InGaZnO₄ in the amorphous state, O atom (bonded to 1 In and 3 Zn; 3.35 Å from the defect) at interstitial H (charge +1; as a hydroxyl; nearest metals Zn at 2.3 Å, Zn at 2.4 Å, Zn at 2.5 Å, In at 2.5 Å and In at 2.7 Å) by r2SCAN (remark: such values missed their lab check; a learned potential made the glass) → ¹⁷O QCC (C_Q) -2.54 MHz, EFG asymmetry parameter η 0.51